Calculations on gallium orthovanadate (Pa-3) with r2SCAN meta-GGA yield a bulk modulus K of 17 GPa.